DFT results

adsorbate-free Cu (111) facet, surface Cu atom (bonded to H and 9 Cu, and to Si of the adsorbate; 0.1 Å above the adsorbate-free surface's top heavy atom) beside reacted SiH3(OH) (split into H3OSi (on Cu) and H (on Cu)), coverage 1.14 per nm²
functional: r²SCAN ΔSCF on r²SCAN+rVV10 geometries
remark: its lab check passed, but had no case like this; other products may be lower
Cu 2p3/2 binding energy (referenced to the Fermi level, calibrated to one measured line): 932.99 eV
Cu 2p3/2 chemical shift referenced to the substrate's own Cu 2p3/2 line: 0.19 eV
initial-state component of the Cu 2p3/2 binding energy shift with respect to the substrate line: 0.29 eV
Cu 2p3/2 core-level shift from the substrate line (final-state part only): -0.10 eV